Calculated properties

We ran HSE06@PBE on a sheet of WSSe in #164 (2L) (remark: doubtful) and found that its valence band maximum below the vacuum level is 4.5 eV.